Calculated properties

| Crystal | Symmetry | Case | Theory | Remark | Result |
|---|---|---|---|---|---|
| gaseous tetrakis(ethylmethylamido)tin (Sn(NEtMe)4) | - | Sn atom (bonded to 4 N), in the isolated-molecule limit | r2SCAN on r2SCAN+rVV10 geometries | - | Bader charge of Sn (ground state) 2.10 e; Bader charge of Sn (with the core hole, counting its charge) 2.31 e |
| gas-phase abstraction reaction of HfCl₄ with CH₃ to give HfCl₃ and CH₃Cl | - | - | ωB97X-D3(BJ) | - | Hirshfeld charge on the Hf in the first product 0.57 e; C-Cl distance (new bond in the second product) 1.77 Å; C-Cl Mayer bond order (new bond in the second product) 0.97; Hirshfeld charge on the C in the second product -0.08 e |
| the reaction cyclo[C(CHC)CCHCHCH]* + O* → cyclo[C(CHC)CCCHCH]* + OH* on Ru(0001) | - | - | rev-vdW-DF2 | not checked against measurements | reaction energy (each species adsorbed separately) 0.76 eV |
| SiI2 adsorbed on Mo(111) | - | - | r2SCAN+rVV10//rev-vdW-DF2 | the same calculation in rev-vdW-DF2 missed its lab check on binding energies | harmonic free energy of adsorption at 10 Pa (200 °C) -3.21 eV; harmonic free energy of adsorption at 10 Pa (300 °C) -2.94 eV; harmonic free energy of adsorption at 10 Pa (400 °C) -2.68 eV |
| SiMe3(NMe2) adsorbed on Si(100)-(2×1), with one OH and one H on each dimer, and every OH on the same side of the row | - | molecular adsorption, coverage 0.85 nm⁻² | RPBE-D3//r2SCAN+rVV10 | not checked against measurements | adsorption energy (negative if bound) -0.77 eV |
| H₂ adsorbed on the Si-terminated C54 TiSi₂(111) surface | - | - | RPBE//rev-vdW-DF2 | the same calculation in rev-vdW-DF2 missed its lab check | adsorption energy (negative if bound) 0.01 eV |
| ZrN | No. 225 | dissolved W, chemical potentials bounded by the elemental phases or spontaneous vacancy formation, competing compounds not considered | r²SCAN | not checked against measurements | equilibrium activation energy of diffusion as an interstitial, from its most stable site (Zr-rich) 8.77 eV; equilibrium activation energy of diffusion as an interstitial, from its most stable site (N-rich) 10.99 eV |
| gaseous Rh(OH)3⁻ | - | doublet, anion of: trihydroxorhodium | ωB97X-D3(BJ) | - | zero-point energy 1.077 eV; lowest harmonic wavenumber 137 cm-1; highest harmonic wavenumber 3842 cm-1 |
| single Cr atom on freestanding 1T-HfSe₂ monolayer with two Se vacancies at nearest sites on opposite faces | - | - | r2SCAN+rVV10 | not checked against measurements; the empty opening is metastable; assumes that the spin changes freely | barrier to pass through the sheet from where it lands 1.12 eV |
| the aqueous cleavage of the Si-N bond of Si(NH2)2-NH in the ring Si(NH2)2NH(SiH2NH) (a cluster model of silicon nitride) by HF2⁻ | - | 3 further explicit waters, etchant at 1 mol/L, associative path | ωB97M-V/SMD//B3LYP-D4 | this method missed its lab check; ωB97M-V's Si-N barriers are far below those from measured etch rates | gas-phase electronic part of the Gibbs energy barrier at 25 °C 14.2 kJ/mol; continuum solvation part of the Gibbs energy barrier at 25 °C -35.9 kJ/mol; zero-point part of the Gibbs energy barrier at 25 °C 11.2 kJ/mol; thermal enthalpy part of the Gibbs energy barrier at 25 °C 2.4 kJ/mol; entropic (-TΔS) part of the Gibbs energy barrier at 25 °C 46.3 kJ/mol |
| a-In–Ga–Zn–O with cation ratio In:Ga:Zn = 4:2:3 | - | Ga atom (bonded to 5 O at 1.83 to 2.01 Å), non-defective cell, melt-quench realization 5 | LAK on r2SCAN geometries | such values missed their lab check; a learned potential made the glass | quadrupole coupling C_Q of ⁷¹Ga 9.1 MHz |
| a-In–Ga–Zn–O with cation ratio In:Ga:Zn = 3:2:1 | - | O atom (of those within 4 Å) whose 1s level changes most at an O vacancy holding one H (charge +1) | r²SCAN | such values missed their lab check; a learned potential made the glass; some sites include a lasting rearrangement of the glass | size of the quadrupole coupling C_Q of ¹⁷O (mean over 6 sites) 3.92 MHz; size of the quadrupole coupling C_Q of ¹⁷O (lowest of 6 sites) 0.93 MHz; size of the quadrupole coupling C_Q of ¹⁷O (highest of 6 sites) 5.80 MHz; scatter (1σ) of the size of the quadrupole coupling C_Q of ¹⁷O (over 6 sites) 2.11 MHz |
| SrTiO₃ | No. 221 | (100)-oriented surface, cubic perovskite structure, 15.6 Å slab, relaxed in the 1×1 cell, cut between atomic planes 1.95 Å apart, with Sr and O outermost on one side and Ti and O on the other, on the side cut with Ti and O outermost, for the outermost O atom | r²SCAN | in r2SCAN the structure is unstable, or nearly so, even before it's strained; may depend on the slab's thickness | outward displacement from the bulk site -0.01 Å; lateral displacement from the bulk site 0.07 Å; Bader charge -1.25 e; shortest O-Ti distance 1.85 Å |
| wurtzite ZnO | P63mc | N on O's site next to interstitial H, in its lowest form at each charge | HSEsol | not checked against measurements | relaxation volume (charge +1, Fermi level at the valence band top) 8.0 Å³; relaxation volume (charge +1, Fermi level at the conduction band bottom) 10.4 Å³; slope of the formation energy with tensile biaxial strain in the (001) plane (charge +1, Fermi level at the valence band top) -93 meV/%; slope of the formation energy with tensile strain under uniaxial stress along [100] (charge +1, Fermi level at the valence band top, minimum over orientations) -42 meV/%; slope of the formation energy with tensile strain under uniaxial stress along [100] (charge +1, Fermi level at the valence band top, maximum over orientations) -17 meV/% |
| aqueous cleavage of the Si-Si bond of SiH2(OH)-SiH2BH3⁻ (a cluster model of boron-doped silicon) by HF | - | 1 M etchant, 3 more waters treated explicitly, associative channel | PBE0-D3(BJ)/SMD//B3LYP-D4 | this method missed its lab check; the change with temperature is unreliable | log10 of the Eyring rate per bond in s⁻¹ (80 °C, 1 mol/L of etchant) -7.9 |
| gas-phase dissociative electron attachment e⁻ + InMeBr2 → InMeBr⁻ + Br | - | - | PBE0-D3(BJ)//ωB97X-D3(BJ) | not checked against measurements | thermochemical threshold energy at 0 K 1.33 eV |